## Rh (Fm-3m), interstitial I, under 1 bar of I2, if no compound forms
PBEsol on rescaled r²SCAN geometries results
remark: not checked against measurements; the small cell strains the interstitial, raising its energy
log₁₀ solubility of I (I/host atomic ratio) at 100 °C: -121.5
log₁₀ solubility of I (I/host atomic ratio) at 400 °C: -69.4
log₁₀ solubility of I (I/host atomic ratio) at 800 °C: -45.1

## gaseous triplet NiH(NH2)(PF3)3
ωB97X-D3(BJ) results
remark: a species has a lower, rearranged form; a species is a high-lying triplet, not what would really form
molecular dipole moment: 1.43 D

## gas-phase reaction SiPhF3 → SiF3 + Ph
ωB97M-V//PBE0-D3(BJ) results
remark: not checked against measurements
bond dissociation enthalpy (BDE) at 298 K: 466.2 kJ/mol
Gibbs free energy change of the reaction at 298 K and 1 bar: 414 kJ/mol
Gibbs free energy change of the reaction at 500 K and 1 bar: 378 kJ/mol
Gibbs free energy change of the reaction at 700 K and 1 bar: 342 kJ/mol

## bare Mo(110), reaction Mo(NtBu)2(NMe2)2 → Mo(NtBu)(NMe2)2* + NtBu* (Mo(NtBu)2(NMe2)2 = bis(tert-butylimido)bis(dimethylamido)molybdenum) at a full inhibitor layer of acetic acid (bound by AcOH → C2H3O* + O* + ½ H2; 3.9 per nm²), 1.54 nm² cell
rev-vdW-DF2//r²SCAN+rVV10 results
remark: not checked against measurements; an unconfirmed saddle; the inhibitors move aside, over an unknown barrier
transition-state energy relative to the separated reactants: 0.91 eV
surface reaction barrier starting from the adsorbed state: 1.74 eV
TS energy on the inhibited surface relative to that on the uninhibited surface, each at its best site: 5.11 eV

## aqueous conversion of [Zn(CH2N5)(OH)(H2O)2] (distorted tetrahedral, singlet, ligand bound by 1 ring N) to [Zn(CH2N5)(OH)(H2O)3] (trigonal bipyramidal, singlet, ligand bound by 1 ring N), balanced by liquid water; ligand, in any protonation state: 5-aminotetrazolate
PBE0-D3(BJ)/SMD//B3LYP-D4 with no outer waters results
remark: not checked against measurements
standard free energy change ΔG° at 25 °C: 6.2 kJ/mol

## amorphous SiO2 with 4.1 OH per 100 Å² of surface, MoCl5 adsorbed on a full inhibitor layer of ethanol (bound by EtOH + OH* → C2H5O* + H2O; 3.4 per nm²), less one molecule per cell,, lateral cell area: 1.45 nm²
r²SCAN+rVV10 results
remark: not checked against measurements; one patch of a glass that a learned potential made; the slab has a lower form
molecular E_ads, negative for exothermic adsorption: -1.08 eV

## Cu substituting for Al at the Σ3 (111)[1-10] symmetric tilt grain boundary in CsCl-type NiAl, 1.76 solute atoms per nm²
PBEsol + Landauer transport results
remark: the same calculation in r2SCAN missed its lab check on pure metals' clean boundaries; the solute hardly binds there; the solute's site lies off the boundary plane; may not be converged
solute contribution to the specific grain boundary resistance: 0.096 fΩ m²
Sharvin-corrected specific resistance: 0.775 fΩ m²
mean electron reflectivity: 45.7 %
Landauer conductance per unit area: 0.5892 ×10¹⁵ S/m²

## non-crystalline InGaZnO4 formed by cooling at 270 kelvin per picosecond, O atom (bonded to 1 In, 2 Ga and 1 Zn; 2.65 Å from the defect) at an O vacancy (charge 0; the missing O was bonded to 2 In and 2 Zn; nearest metals Zn at 1.5 Å, Zn at 1.9 Å, In at 1.9 Å, In at 2.4 Å and Ga at 3.5 Å)
r2SCAN results
remark: not checked against measurements; a learned potential made the glass; with the core hole its sign may differ
O 1s binding energy shift in the initial-state approximation, relative to the O mean in the pristine film: 0.31 eV
initial-state O 1s core-level binding energy shift relative to the same atom in the defect-free structure: 0.22 eV

## an intermediate of the gas-phase reaction Hf(MeCp)2(CH3)2 + HOSiH2OSiH2OH → Hf(OSiH2OSiH2OH)(MeCp)(CH3)2 + MeCpH, singlet, whose only reacting bonds are the old H-O and the new Hf-O and the new H-C; path: direct proton transfer from the second OH; second reactant: a molecular model of a pair of neighbouring silanols; surface modeled: silica; MeCpH: 1-methylcyclopentadiene
ωB97X-D3(BJ) results
Hf-O internuclear distance for the bond formed in going from reactants to products: 2.46 Å
Mayer bond order (MBO) of the Hf–O bond created during the reaction: 0.26
H-C internuclear distance for the bond formed in going from reactants to products: 1.10 Å
Mayer bond order (MBO) of the H–C bond created during the reaction: 0.90
H-O internuclear distance for the bond formed in going from reactants to products: 3.07 Å
Mayer bond order (MBO) of the H–O bond created during the reaction: 0.00

## a-In–Ga–Zn–O with cation ratio In:Ga:Zn = 1:2:1, O atom (bonded to 1 In and 3 Ga; 3.61 Å from the defect) at interstitial H (charge +1; as a hydroxyl; nearest metals Ga at 2.5 Å, In at 2.7 Å, Zn at 2.7 Å, In at 2.9 Å and Ga at 2.9 Å)
LAK on r²SCAN geometries results
remark: such values missed their lab check; a learned potential made the glass
NQCC C_Q for ¹⁷O: -2.86 MHz

## a-In–Ga–Zn–O with cation ratio In:Ga:Zn = 2:1:2, In atom (bonded to 6 O at 2.17 to 2.38 Å), pristine, quenched model 1
r2SCAN results
remark: such values missed their lab check, which had only other elements; a learned potential made the glass
C_Q (e²qQ/h) of ¹¹⁵In: 180 MHz
ηQ: 0.70

## α-Al2O3 (R-3c), C on O's site next to a vacancy of O, charge +1, spin 1/2, about C1 symmetry, nucleus: O with 4 Al at 1.81 to 2.06 Å, 2.55 Å from the atom with the most spin
PBEsol on HSE06 geometries results
¹⁷O isotropic hyperfine coupling constant: -14.6 MHz
oxygen-17 anisotropic hyperfine constant b, defined by A∥ = a + 2b: -4.83 MHz
e²qQ/h for ¹⁷O: 2.30 MHz
N↑ − N↓ in the atom's Voronoi cell: 0.028 electrons